Calculated properties

crystal, symmetry, theory, V_zz(Li) [×10²¹ V/m²], η of the EFG at Li, Li quadrupolar coupling magnitude [MHz], frequency of the uppermost Li NQR line [MHz], V_zz(Eu) [×10²¹ V/m²], η of the EFG at Eu
orthorhombic LiEuPSe₄, Ama2, r2SCAN+rVV10, -0.094, 0.48, 0.091, 0.047, -10.9, 0.14